First-principles data

ordered SrHf₀.₇₅Ti₀.₂₅O₃ (110) (space group Im3̄m); r²SCAN+rVV10; surface energy σ: 1.49 J/m²
La1 Pt2 Si2 (100) (space group P4/nmm); r²SCAN+rVV10; surface energy σ: 1.52 J/m²